Simulation summary

Cd3 Na4 O8 Pu1 (#166)
functional: r2SCAN
valence band effective density of states Nv at 300 K: 1e+21 cm^-3
valence-band separation Ev1 − Ev2 within the VBM spin channel: 0.54 eV
absolute VBM↑–VBM↓ separation: 0.46 eV

CsEuBi (P4/nmm)
functional: r2SCAN+rVV10
valence band effective density of states Nv at 300 K: 4.8e+21 cm^-3
valence-band separation Ev1 − Ev2 within the VBM spin channel: 0.00 eV
absolute VBM↑–VBM↓ separation: 0.96 eV

MnSnVF6 (P-31c)
functional: r2SCAN+U
valence band effective density of states Nv at 300 K: 1.3e+21 cm^-3
valence-band separation Ev1 − Ev2 within the VBM spin channel: 0.00 eV
absolute VBM↑–VBM↓ separation: 1.60 eV

K2NaGdCl6 (Fm-3m)
functional: r2SCAN+rVV10
valence band effective density of states Nv at 300 K: 6.4e+20 cm^-3
valence-band separation Ev1 − Ev2 within the VBM spin channel: 0.00 eV
absolute VBM↑–VBM↓ separation: 0.00 eV

Cs2 O12 V1 W3 (#166)
functional: r2SCAN+U
valence band effective density of states Nv at 300 K: 5.9e+19 cm^-3
valence-band separation Ev1 − Ev2 within the VBM spin channel: 1.69 eV
absolute VBM↑–VBM↓ separation: 1.77 eV

F11 O1 V4 (#1)
functional: r2SCAN+U
valence band effective density of states Nv at 300 K: 2.5e+20 cm^-3
valence-band separation Ev1 − Ev2 within the VBM spin channel: 0.08 eV

Co1 Cu2 F9 Rb3 (#8)
functional: r2SCAN+U
valence band effective density of states Nv at 300 K: 1.2e+20 cm^-3
valence-band separation Ev1 − Ev2 within the VBM spin channel: 0.17 eV
absolute VBM↑–VBM↓ separation: 0.53 eV

O12 Pu3 Rb2 Ru1 (#3)
functional: r2SCAN
valence band effective density of states Nv at 300 K: 2.3e+20 cm^-3
valence-band separation Ev1 − Ev2 within the VBM spin channel: 0.01 eV
absolute VBM↑–VBM↓ separation: 1.19 eV